Calculated properties

amorphous SiO2 with 4.1 OH/nm², reaction O-H* + Ta(NMe2)5 → O-Ta(NMe2)4* + HNMe2 (Ta(NMe2)5 = pentakis(dimethylamido)tantalum) at a full inhibitor layer of (dimethylamino)trimethylsilane (bound by SiMe3(NMe2) + H* → SiC3H9* + C2H7N; 2.8 per nm²), less one molecule per cell,, supercell area of 1.45 nm²
functional: ωB97M-V//r2SCAN+rVV10
remark: not checked against measurements; one patch of a glass that a learned potential made; the slab has a lower form
TS energy relative to separated reactants: -0.27 eV
Ea from the adsorbed state: 0.55 eV
ΔETS = ETS(with inhibitor) − ETS(without inhibitor), best site on each surface: 0.88 eV
reaction energy from the separated reactants to the adsorbed products: -1.16 eV
ΔE, separated reactants → separated products: -0.66 eV

bare W(110), reaction HfCl4 → HfCl3* + Cl* at a full inhibitor layer of tris(dimethylamino)(methyl)silane (bound by SiMe(NMe2)3 → SiC5H15N2* + C2H6N*; 1.3 per nm²), less one molecule per cell,, 1.48 nm² cell
functional: optB88-vdW//r2SCAN+rVV10
remark: not checked against measurements
TS energy relative to separated reactants: -2.54 eV
Ea from the adsorbed state: 0.40 eV
ΔETS = ETS(with inhibitor) − ETS(without inhibitor), best site on each surface: -0.09 eV
reaction energy from the separated reactants to the adsorbed products: -2.56 eV